{"formula": "PtMn3", "sg": "P6_3/mmc", "case": "(0001) face, film 4.0 angstroms in thickness", "xc": "PET-OMat-S (machine-learned potential)", "surface energy σ [J/m²]": 2.1}
{"formula": "Au2Mn", "sg": "I4/mmm", "xc": "DFT-PBEsol", "ΔEf [eV atom⁻¹]": 0.0}
{"formula": "K4AgAuAs2", "sg": "C2/m", "xc": "DFT-PBEsol", "hole eff. mass (directional harmonic avg.) [m_0]": 1.593, "G_Hill [GPa]": 11.74, "isotropic Young's modulus in the Voigt–Reuss–Hill (VRH) scheme [GPa]": 30.18, "frequency of the highest optical mode at Γ in the computed cell [cm-1]": 223.7, "excess enthalpy over a mechanical mixture of Cmcm K2AgAs and Cmcm K2AuAs [meV/atom]": -3.020, "VRH Poisson's ratio": 0.285}
{"formula": "Si6C5Ge", "sg": "Pmm2", "case": "gallium-on-silicon substitution (site 2 of 4), 4.17% Ga doping", "xc": "DFT (r2SCAN)", "average DOS within approximately ±0.4 eV of the Fermi level [states/eV per atom]": 0.051}
{"formula": "GaAlAsSb", "sg": "R3m", "case": "(11-20) surface, 8.5 Å film", "xc": "AM05", "E_vac − E_CBM [eV]": 3.8}
{"formula": "zinc-blende AlAs", "sg": "F-43m", "case": "(110) surface, 6.0 Å film", "experiment": "AlAs (F-43m): ionisation energy = 6 eV", "xc": "DFT-PBEsol", "ionization potential (IP) [eV]": 5.4}
{"formula": "In3GaAl2As6", "sg": "Pm", "xc": "r2SCAN+D3(BJ)", "CBM effective mass [m_0]": 0.06}
{"formula": "PtRuNb2", "sg": "P4/mmm", "case": "neutral niobium-on-platinum antisite, simulation box of 32 atoms", "xc": "DFT (r2SCAN)", "average DOS within approximately ±0.4 eV of the Fermi level [states/eV per atom]": 0.718}
{"formula": "Al2NP", "sg": "P3m1", "xc": "r2SCAN+rVV10", "cell volume per atom [Å³ per atom]": 15}
{"formula": "A-Gd2O3", "case": "(0001) face, film 17.9 angstroms in thickness", "xc": "PET-OMat-S (machine-learned potential)", "surface energy σ [J/m²]": 0.7}
{"formula": "SnTiF8", "sg": "Cmmm", "case": "two-dimensional (2D) nanosheet, 1-layer", "xc": "DFT (LDA)", "computed lowest direct band-gap energy E_dir [eV]": 3.905}
{"formula": "AlSc4N5", "sg": "C2/m", "case": "(1 0 0) face, film 18.2 angstroms in thickness", "xc": "DFT-PBEsol", "electron work function [eV]": 3.2}
{"formula": "zinc-blende SnGe", "case": "(1 1 0) face, 4.4 Å thick hydrogen-passivated film", "xc": "DFT-PBEsol", "computed electronic band gap [eV]": 1.5}
{"formula": "ReMoS2Te2", "sg": "Imm2", "xc": "DFT-PBE", "lattice parameter a [Å]": 7.076, "b-axis length [Å]": 7.375, "c-axis length [Å]": 10.30}
{"formula": "Cu2Se3S", "sg": "Pm", "xc": "DFT-PBE", "ΔEf [eV atom⁻¹]": -0.1}
{"formula": "hexagonal La2O2S", "sg": "P-3m1", "case": "(11-20) face, film 10.2 angstroms in thickness", "xc": "optB86b-vdW", "remark": "doubtful: it includes the strain energy of another functional's geometry", "surface energy σ [J/m²]": 1.1}